Sm3Ir3O11 in Pn-3 by r²SCAN (remark: 4f moments left out; the magnetic order is undecided) => max. atomic moment 0.51 μ_B, net magnetization 0.00 T, energy change from FM to the most stable non-FM ordering -19 meV per magnetic atom
TbTm4OsTe4 in Cm by r²SCAN+rVV10 (remark: 4f moments left out; the magnetic order is undecided) => max. atomic moment 0.05 μ_B, net magnetization 0.04 T, abs((N_↑ − N_↓)/(N_↑ + N_↓)) at EF 11 %
NaSr3RuO6 in R-3c by r²SCAN => max. atomic moment 1.58 μ_B, net magnetization 0.00 T, energy change from FM to the most stable non-FM ordering -21 meV per magnetic atom
Ni3SnO5 in P3 by r²SCAN+U+rVV10 => max. atomic moment 1.69 μ_B, net magnetization 0.00 T, energy change from FM to the most stable non-FM ordering -64 meV per magnetic atom